DFT results

We ran PBE on the Fe<sub>Co</sub> defect in FeSi-type CoSi (12.5% Fe doping) (remark: doubtful: the moment doesn't fit the electron count, so bands are partly filled on this k-mesh) and found that its net spin moment of the cell is 0.829 μB and its largest spin moment on one atom is 0.348 μB. When AuPd [R-3m] is calculated with PBEsol, the volume is 15.7 Å³/atom. When the (010) surface of Ce2Cu3Zn [Cm] (8.8 Å film) is calculated with PBEsol, the surface energy is 1.56 J/m2. When Y6GaBCPb [P4mm] is calculated with PET-OMAD-S (machine-learned potential), the volume is 23.4 Å³/atom. When Al<sub>2</sub>ScN<sub>3</sub> [P-3m1] is calculated with SevenNet-l3i5 (machine-learned potential), the volume is 11.2 Å³/atom. We ran HSE06@PBE on the (11-20) surface of ZnCd<sub>2</sub>MgS<sub>4</sub> [P3m1] (10.0 Å thick film) and found that its calculated band gap is 3.12 eV. We ran r²SCAN on AlLaO<sub>3</sub> [Cmcm] and found that its lattice constant a is 12.29 Å, its lattice constant b is 7.087 Å and its lattice constant c is 10.18 Å. When an ultrathin sheet of ordered MoS<sub>0.5</sub>Se<sub>1.5</sub> [P2<sub>1</sub>/m] (1 ML) is calculated with PBE+D3(BJ) (remark: doubtful), the electron affinity is 3.70 eV. When the (010) surface of TaPb<sub>2</sub>YO<sub>6</sub> [Amm2] (6.2 Å thick film) is calculated with PBE, the ionization potential is 5.49 eV. When the (100) surface of AgCuIn4 [I422] (13.7 Å film) is calculated with r²SCAN, the work function is 4.07 eV. When the Si<sub>W</sub><sup>×</sup> defect (site 2 of 3) in WSiC<sub>2</sub> [P3m1] (48-site supercell) is calculated with r2SCAN+D3(BJ), the density of states within about 0.4 eV of the Fermi level is 0.320 states/eV per atom. We ran PBE on ordered PbTe<sub>0.25</sub>S<sub>0.75</sub> [Pm-3m] (remark: doubtful: it includes the strain energy of another functional's geometry) and found that its energy of mixing from PbTe and PbS in the Fm-3m structure is 73.20 meV/atom. We ran PBEsol on the (001) surface of Ni<sub>3</sub>Ru [Pmmn] (8.6 Å thick film) and found that its surface energy is 2.82 J/m2. We ran PBE on the C<sub>i</sub><sup>×</sup> defect in ordered Hf<sub>0.75</sub>Zr<sub>0.25</sub>N [Cm] (supercell size: 40 atoms, reference: pure elements) and found that its formation energy is 4.20 eV. When monoclinic MoTe<sub>2</sub> is calculated with LDA, the density of states within about 0.4 eV of the Fermi level is 0.355 states/eV per atom. We ran RPBE on the Sn<sub>Ga</sub> defect in GaCa [Cmcm] (8.33% Sn doping) and found that its density of states within about 0.4 eV of the Fermi level is 0.503 states/eV per atom. We ran r2SCAN+rVV10 on an ultrathin sheet of ScGe<sub>2</sub>SbS<sub>5</sub> [P3m1] (1 ML) (remark: doubtful) and found that its ionization potential is 5.18 eV. We ran PBE on a sheet of Sn2SSe3 (remark: doubtful) and found that its electron affinity is 5.13 eV. When ordered Sn<sub>0.5</sub>Si<sub>0.5</sub>O<sub>2</sub> [Pnc2] is calculated with PBE+D3, the calculated band gap is 2.51 eV. When a sheet of BiSbTe3 is calculated with LDA, the ionization potential is 5.29 eV. We ran PBE+D3(BJ) on an ultrathin sheet of MoSSe [P6<sub>3</sub>mc] (1 ML) (remark: doubtful) and found that its ionization potential is 5.24 eV. When the (010) surface of FeB4 [Pnnm] (10.5 Å film) is calculated with r2SCAN+rVV10 (remark: doubtful: the cells may be in different spin or electronic states, so their differences needn't come from the stated change), the work function is 5.90 eV. We ran PBEsol on a neutral Si vacancy (site 3 of 4) in ZrTiSi4 [Amm2] (30-atom cell, from the pure elements) and found that its formation energy is 1.74 eV. We ran PBE+D3(BJ) on the Hf<sub>i</sub><sup>×</sup> defect in Hf<sub>2</sub>SSe<sub>2</sub>Te [P3m1] (+1.2% biaxial strain in the (0001) plane of the ordered structure, 24-atom supercell) and found that its density of states within about 0.4 eV of the Fermi level is 0.319 states/eV per atom.